DFT results

crystal & case & functional & remark & result \\
\hline
polar o-Hf0.5Zr0.5O2 with 3.12% of the cations replaced by Mg and 1.56% of the O sites left vacant as compensation & (111) film at -2% biaxial strain, one quasi-random Zr16Hf15MgO63 cell, lowest unconstrained path found for polarization reversal in 32 formula units & r²SCAN & not checked against measurements & ΔEsw (switching barrier) 27.6 meV per formula unit \\
ZB AlN containing 33.3% magnesium and 16.7% tantalum (cation basis) & stress-free, one quasi-random Al24Mg16Ta8N48 cell & r²SCAN & not checked against measurements & energy relative to the wurtzite-type (B4) structure 90.4 meV per formula unit \\
W_Zr defect in a free-standing 1T-ZrSe2 monolayer & - & rev-vdW-DF2 & such values missed their lab check & trap level Et − Ev (-1/0) 0.32 eV; trap depth Ec − Et (-1/0) 0.13 eV; ε(0/-1) − E_vac -5.44 eV \\
neutral S atom interacting with a neutral Zr atom in vacuum & lowest electronic state found, relative to the separate atoms & scalar-relativistic LDA & not checked against measurements & interaction energy at a separation of 1.8 Å -4.532 eV; interaction energy at a separation of 2 Å -6.749 eV \\
intermediate of the gas-phase oxidative addition CoCp(CO) + Si2H6 → Co(SiH3)2Cp(CO) & triplet, with both the old and the new bonds & PBE0-D3(BJ)//ωB97X-D3(BJ) & not checked against measurements & ΔH_298 with respect to the isolated reactants -37.8 kJ/mol \\
gaseous SiFCl2I⁻ & doublet, anion of: dichlorofluoroiodosilane & ωB97X-D3(BJ) & - & Si Hirshfeld charge 0.18 e; F Hirshfeld charge -0.24 e; minimum Hirshfeld charge on a single Cl atom -0.30 e; maximum Hirshfeld atomic charge q_max(Cl) -0.23 e; I Hirshfeld charge -0.41 e; Hirshfeld spin population on the Si atom 0.45 \\
Si(100)-(2×1), with one Cl on each dimer atom & reaction SiHCl3 → SiHCl2* + Cl* (opening one of the surface's Si-Si bonds), 1.18 nm² cell, gas at 10 Pa & transition-state theory on optB88-vdW//r2SCAN+rVV10 & r2SCAN+rVV10 missed its lab check on sticking probabilities; a higher saddle may lie on the way; an unconfirmed saddle; the product can fall back, so it assumes a further step that takes 1 s; with estimated vibrations & log10 of the net turnover frequency in s⁻¹ at 150 °C, neglecting competing reactions -34.2; log10 of the net turnover frequency in s⁻¹ at 250 °C, neglecting competing reactions -29.1; log10 of the net turnover frequency in s⁻¹ at 350 °C, neglecting competing reactions -26.5; log10 of the net turnover frequency in s⁻¹ at 450 °C, neglecting competing reactions -24.7 \\
neutral Br atom interacting with a neutral Ta atom in vacuum & lowest electronic state found, head-on collision, by centre-of-mass energy & scalar-relativistic MP2 & not checked against measurements & r_min at 300 eV 0.915 Å; r_min at 1000 eV 0.677 Å \\
HBr adsorbed on Si-terminated ZrSi2(021) (axes c < a < b) & - & detailed balance with unit sticking on r2SCAN+rVV10//rev-vdW-DF2 & the same calculation in rev-vdW-DF2 missed its lab check on binding energies; some starts fell apart, so it may be short-lived & log10 k_des (s⁻¹) at 200 °C 11.8; log10 k_des (s⁻¹) at 300 °C 12.3; log10 k_des (s⁻¹) at 400 °C 12.6 \\
hydroxylated (-111) face of monoclinic-phase ZrO2 with bridge-bonded OH at an areal density of 4.5 nm⁻² & band of the O-H stretch of weakly hydrogen-bonded OH bonded to two Zr (one mode per cell) at the reacting site after the step O-H* + HfCl4 → O-HfCl3* + HCl, 1.3 nm² cell & r2SCAN+rVV10 & the product may have lower forms & mean internuclear distance r of the bonds taking part in the stretch 0.967 Å; Cartesian IFC between the bonded atoms in the bond direction 45.8 eV/Å²; H···Cl hydrogen bond distance 2.23 Å \\
NEt3 adsorbed on TiN(111), with a full layer of O in the places of the next N, and H on one O in three & coverage 1.08 per nm², reacted: C6H16N (with H from the surface, unbound) & r2SCAN+rVV10 & not checked against measurements; an idealized termination; other products may be lower & energy change on reactive adsorption of the gas-phase molecule (negative if exothermic) -1.35 eV \\
hydrogen-passivated Si0.5Ge0.5(100)-2×1 surface (one H on each dimer atom) & Ru atom (in O3Ru; bonded to 3 O, and to Ge of the surface) of reacted RuO4 (split into O3Ru (on Ge and Si) and O (on Si)), coverage 0.82 per nm² & r2SCAN on r2SCAN+rVV10 geometries & one random arrangement of the alloy; other products may be lower; less sure, as electrons probably drifted into a level that the hole pulls down & q_Bader(Ru) with the core hole (hole charge included) 1.05 e; Bader electrons gained by the adsorbate upon core-hole creation (overestimates the charge transfer) 0.96 \\